Calculated properties

According to r2SCAN+rVV10, Sn(NMe2)4 adsorbed on bare θ-TaN(0001), ending in Ta (molecularly adsorbed at 1.12 per nm²) (remark: the surface is metastable, as it has a lower form; at best metastable, as a reacted form is lower in r2SCAN+rVV10) has a net Bader charge on the adsorbate of -0.07 e and a work function change on adsorption of -1.57 eV.